At the B3LYP-D4/C-PCM level, TS2 (aqueous Zr–O cleavage by HF2⁻, Zr(OH)2F-OZr(OH)3 cluster model of ZrO2) (3 further explicit waters, etchant at 1 mol/L, a path on which the metal first binds the new group; at this point: Zr-F forms) shows an imag. freq. (abs. value) of 84 cm⁻¹ and an angle between the forming bond and the leaving-group bond of 59 °.
At the RPBE//rev-vdW-DF2 level, the reaction SiOC(CH3)(CHC(CH3)(O))* → acac* + Si* on Ir(100) (acac: acetylacetonate) (remark: the barrier may be too low, as DFT didn't follow the whole path) shows a barrier height from the adsorbed reactant to the transition state of 0.69 eV.
At the DFT-HSE06 level, an O vacancy with added H near the interface of orthorhombic HfO2(100) on amorphous SiO2 (0.7 Å into the orthorhombic HfO2 from interface 1) (remark: one site in one model; the defect moves or rebonds away from this site; the passivant doesn't stay bonded at the defect; its depth differs with its charge; not checked against measurements) shows a passivation reaction energy (negative if exothermic) exchanging atoms with H2 molecules, Fermi level at mid-gap of orthorhombic HfO2 of -0.36 eV.
At the transition-state theory on r2SCAN+rVV10 level, an isolated Ir adatom at the A step of stepped Re(0001) (square microfacet) (remark: this method missed its lab check on barriers) shows a terrace hopping rate per path at 25 °C of 26 s⁻¹, a terrace hopping rate per path at 100 °C of 4200 s⁻¹, a terrace hopping rate per path at 250 °C of 1.4e+06 s⁻¹ and a terrace hopping rate per path at 400 °C of 3.5e+07 s⁻¹.
At the HISS level, S-decorated O vacancy near the interface of amorphous HfO2 on amorphous In2O3 (z = 0.6 Å into amorphous In2O3, with z = 0 at interface 1) (remark: one site in one model; shallow levels aren't counted; the passivant doesn't stay bonded at the defect; includes a wider rearrangement of the stack; a more oxidized form may be more stable) shows an energetically favored charge state with the Fermi level at the top of the valence band of amorphous In2O3 of 6 e.
At the HSE06 on r2SCAN geometries level, an O atom (bonded to 3 Ga; 2.39 Å from the defect) at an O vacancy (charge +2; the missing O was bonded to 3 Ga; nearest metals Ga at 1.9 Å, Ga at 2.2 Å, Ga at 2.9 Å, Ga at 3.0 Å and Ga at 3.2 Å) in non-crystalline Ga2O3 (remark: such values missed their lab check; a learned potential made the glass; includes a lasting rearrangement of the glass) shows a NQCC C_Q for ¹⁷O of 6.90 MHz.
At the r2SCAN+rVV10//rev-vdW-DF2 level, the reaction Hf(cyclo[C(CH2)CHCHCHCH])(CH3O)(MeCp)(CH3)* → Hf(CH3O)(MeCp)(CH3)* + cyclo[C(CH2)CHCHCHCH]* on Hf/N-terminated HfN(100) (remark: the same calculation in rev-vdW-DF2 missed its lab check; an adsorbate's ring lies on the surface, and has nearly left its metal; the saddle has no imaginary mode on a rigid slab) shows a barrier height from the adsorbed reactant to the transition state of 0.46 eV.
According to RPBE//rev-vdW-DF2, the elementary step O3* → O2* + O* on Rh(211) precovered with 1.7 cyclopentadienyl groups per nm² (A = 1.78 nm²) (remark: not checked against measurements; an adsorbed state may be short-lived; it may split as it lands; the search may have missed a lower arrangement of the layer) has a reaction energy with each species adsorbed separately of -2.75 eV.
At the r2SCAN molecular dynamics level, the N primary knock-on atom (PKA) in boron nitride (BN) (space group F-43m, #216) (primary knock-on atom with 4 bonds to B, initial velocity along [-0.08 -1 -0.75], 33° from head-on with a bonded neighbor, aimed 0.4 Å wide of the N atom 2.5 Å ahead, 184-atom system at 0 K) shows a largest single-atom E_kin excluding the struck atom, following a recoil of 35.7 eV of 5.7 eV.
At the HISS level, the vacancy-Si pair (V_O–Si_Hf) in monoclinic hafnium oxide (space group P21/c, #14) (3-fold Hf-coordinated O site, mean distance 2.08 Å, total magnetic moment 0 μB for q = -2 and 1 μB for q = -3, metastable configuration for q = -2) (remark: it has rearranged away from the named sites; one charge is never the lowest (negative U); from an extrapolated curve; such values missed their lab check) shows a relaxation energy in charge state -3, from the equilibrium geometry of charge state -2 of 1.71 eV and a Huang–Rhys factor in charge state -3, starting from the geometry of charge state -2 of 46.
According to ωB97X-D3(BJ), the product complex of the gas-phase protolysis Ru(C2H5)Cp(CO)2 + CH3SH → Ru(C2H5)(CH3S)(CO)2 + CpH (singlet spin state) has a r_H–C (bond formed during the reaction) of 1.10 angstrom and a Mayer bond order (MBO) of the H–C bond created during the reaction of 0.90.
According to LAK ΔSCF on r2SCAN geometries, an O atom (neighbours In at 2.13 Å (which has 6 O), In at 2.13 Å (4 O), In at 2.17 Å (5 O), In at 2.39 Å (6 O); 2.36 Å from the defect) at an O vacancy (charge 0; the missing O was bonded to 3 In; nearest metals In at 1.6 Å, In at 2.0 Å, In at 2.1 Å, Zn at 3.6 Å and Zn at 3.6 Å) in In-Zn-O in the amorphous phase (In:Zn at. ratio 2:1) (remark: not checked against measurements; a learned potential made the glass) has an O 1s XPS binding energy shift vs. the mean over O atoms in the defect-free film of 0.01 eV.
According to r2SCAN+rVV10 on r2SCAN geometries, Ir interstitial in a-LaAlO3 (average of the lowest-energy sites of the cells) (remark: not checked against measurements; a learned potential made the glass) has an E(3+/2+) - E_VBM of 1.07 eV, an E(2+/+) - E_VBM of 1.73 eV and an E(+/−) - E_VBM of 2.46 eV.
At the PBEsol ΔSCF on r2SCAN+rVV10 geometries level, an Al atom (bonded to 3 C, and to F of the surface) of intact adsorbed AlMe3 on F/AlN(0001) at θ = 0.75 F per surface Al (coverage 1.00 × 10¹⁴ cm⁻²) (remark: not checked against measurements; the slab has an unscreened polarization field; a bond of the surface opens) shows an Al 2p3/2 XPS binding energy relative to that of Al with 3 C neighbours in trimethylaluminium vapour of 1.29 eV.
At the ωB97M-V//ωB97X-D3(BJ) level, the gas-phase ligand exchange SiHBr3 + BH3 → SiH2Br2 + BH2Br (remark: not checked against measurements) shows a ΔHr(T = 298 K) of -2.3 kJ/mol, a reaction free energy ΔG at 100 °C and 1 bar of -9.8 kJ/mol, a reaction free energy ΔG at 200 °C and 1 bar of -11.9 kJ/mol, a reaction free energy ΔG at 300 °C and 1 bar of -14.0 kJ/mol and a reaction free energy ΔG at 400 °C and 1 bar of -16.1 kJ/mol.
According to r2SCAN on HSE06 geometries, the Ga-Au pair (Ga_Si–Au_Si) in silicon (Si) (charge +1, spin 1/2, about Cs symmetry, nucleus: Si with 3 Si at 2.33 to 2.37 Å and 1 Au at 2.44 Å, 4.09 Å from the atom with the most spin, mean of 2 alike) (remark: rough, as it's sensitive to the k-mesh; the isotropic part lacks core polarization) has a ²⁹Si a_iso of -19.8 MHz and an axial spin-dipolar term b of the ²⁹Si A-tensor (A∥ = a_iso + 2b) of -8.74 MHz.